Computed values

Within rev-vdW-DF2//r2SCAN+rVV10, the reaction O-H* + HfCp(OMe)3 → O-Hf(C5H5)(OMe)2* + MeOH (HfCp(OMe)3 = (cyclopentadienyl)trimethoxohafnium) at a full inhibitor layer of aniline (bound by aniline + OH* → C6H6N* + H2O; 4.2 per nm²), less one molecule per cell, on a-HfO₂ (6.7 OH/nm²) (1.19 nm² cell) (remark: not checked against measurements; one patch of a glass that a learned potential made; the top may be a constrained point on the way into the layer) is found to have a TS energy relative to separated reactants of -0.18 eV and a shift of the transition-state energy by the inhibitor, inhibited less uninhibited surface, each at its best site of 1.31 eV.